First-principles data

GGA-PBEsol predicts that a Co dopant on a Fe site (CoFe) in a sheet of FeNiTe (sublattice concentration 1/8) has a work function Φ of 4.0 eV.
LDA gives Hf₂TaMoSi₂ (100) (Pmn2₁, no. 31) (7.0-Å-thick slab) a work function Φ of 4.2 eV.
HSE06 gives FeCo₃ (100) (I4/mmm, no. 139) (3.5-Å-thick slab) (remark: doubtful) a work function Φ of 4.0 eV.
GGA-PBEsol gives Cu₈Sn (100) (I4/mmm, no. 139) (7.8-Å-thick slab) a work function Φ of 4.6 eV.